Computed values

| Compound | System | Functional | Remark | gas-phase electronic term ΔE‡_gas of the Gibbs energy of activation at 25 °C [kJ mol⁻¹] | Implicit solvation contribution to the free energy barrier at 25 °C [kJ mol⁻¹] | Zero-point vibrational energy (ZPVE) contribution to the Gibbs energy of activation at 25 °C [kJ mol⁻¹] | Thermal enthalpy correction to ΔG‡ (excluding ZPE) at 25 °C [kJ mol⁻¹] | -TΔS term in the Gibbs free energy barrier at 25 °C [kJ mol⁻¹] |
|---|---|---|---|---|---|---|---|---|
| the aqueous cleavage of the Si-O bond of SiF3-OSiH3 (a cluster model of SiO2) by water (helped by HF) | 3 further explicit waters, etchant at 1 mol/L, associative path | ωB97M-V/SMD//B3LYP-D4 | this method missed its lab check; another of the molecules may react from a side branch more easily | 2.8 | -19.4 | 3.3 | -2.5 | 59.4 |
| Al–N bond cleavage in AlF₂(H₂O)-NHAl(OH)₂(H₂O) (a cluster model of AlN) by OH⁻ in aqueous solution | extra explicit H2O: 3, etchant: 1 mol/L, reaction type: hydrolysis | ωB97M-V/SMD//B3LYP-D4 | this method missed its lab check; the metal has fewer neighbors than in many solids, so may react far more easily than its film; the metal may hold too few waters; ωB97M-V's barriers on metals are below measured ones; forms with a further bridge, which can be much lower, were left out | 18.9 | 34.4 | -11.1 | 1.4 | -4.1 |
| aqueous-phase Si–O bond cleavage by H2O in a Si(CH₃)(OH)₂-OSiH₃ cluster model of low-k organosilicate glass | no further explicit waters, etchant at 1 mol/L, associative path | ωB97M-V/SMD//B3LYP-D4 | this method missed its lab check | 116.9 | -0.1 | 6.1 | -4.8 | 32.4 |
| oxidation of the Si-Si bond in the silicon cluster model SiH(SiH₃)(OH)-SiH₃ by aqueous H₂O₂/HCl | extra explicit H2O: 3, etchant: 1 M and preassociated, oxidation: multistep | ωB97M-V/SMD//B3LYP-D4 | this method missed its lab check | 112.7 | -58.0 | -1.5 | 3.4 | 43.1 |
| oxidation of the Si-Si bond in the silicon cluster model SiH₂(OH)-SiH₃ by aqueous H₂O₂/HF | extra explicit H2O: 3, etchant: 1 M and preassociated, oxidation: multistep | ωB97M-V/SMD//B3LYP-D4 | this method missed its lab check | 31.3 | 20.8 | -3.0 | -1.4 | 52.0 |
| Si–C scission (cluster: Si(OH)F₂-CH₃, model for: low-k SiCOH, etchant: aq. HF with H₃O⁺) | associative route in 1 M pre-associated etchant with 3 extra explicit solvent waters | ωB97M-V/SMD//B3LYP-D4 | this method missed its lab check | 89.5 | -5.9 | 10.6 | -1.4 | 56.7 |
| aqueous cleavage of the Sn-O bond of Sn(OH)3-OSn(OH)2CH3 (a cluster model of a tin-oxo resist) by acid hydrolysis with H3O⁺ | extra explicit H2O: 3, etchant: 1 mol/L, reaction type: hydrolysis | ωB97M-V/SMD//B3LYP-D4 | this method missed its lab check; the metal has fewer neighbors than in many solids, so may react far more easily than its film; the metal may hold too few waters; ωB97M-V's barriers on metals are below measured ones; forms with a further bridge, which can be much lower, were left out | -41.1 | 72.0 | 0.2 | -4.4 | 8.3 |